Simulation summary

Compound & Case & Theory & Remark & Activation barrier (from the adsorbed state) [eV] & Transition-state energy (relative to the separated reactants) [eV] & Reverse barrier (from the adsorbed products) [eV] & Overall barrier (largest rise from any state to a later one, desorption included) [eV] \\
\hline
(101)-oriented alpha-cristobalite SiO2 with a silanol number of 4.9 OH/nm2 (all single silanols) & reaction O-SiH2I* + N2O → O-SiHI(OH)* + N2 (oxidant's insertion; following O-H* + SiH2I2 → O-SiH2I* + HI; the grafted Si is bonded to one O of the surface), slab area 1.63 nm² per cell & HSE06-D3(BJ)//r2SCAN+rVV10 with a CCSD(T) cluster correction & not checked against measurements & 2.04 & 1.74 & 6.59 & 2.04 \\